At the LDA on r2SCAN+rVV10 geometries level, the 180° polarization domain wall on the (010) plane of orthorhombic ZrO₂ (space group No. 29, Pca2_1) (with the tetragonal pattern reversed and the polar layers in register, which is locally Pbca, strained across the polar axis by 0% along a and -1.5% along b) (remark: not checked against measurements) shows a domain wall energy of -43.4 mJ/m² and a wall-migration energy barrier for a single step of the entire wall, with O moving across the cation plane of 178.0 mJ/m².
At the DFT-PBEsol level, the 180° polarization domain wall on the (010) plane of orthorhombic HfO₂ (space group No. 29, Pca2_1) (with the tetragonal pattern reversed and the polar layers in register, which is locally Pbca, strained across the polar axis by 0% along a and +1.5% along b) (remark: not checked against measurements) shows a domain wall energy of -17.4 mJ/m², a coherent domain-wall motion barrier per step, with O kept in its cation tetrahedron of 548.0 mJ/m² and a change in polarization across the wall, with oxygen staying in its cation tetrahedron of 104.4 μC/cm2.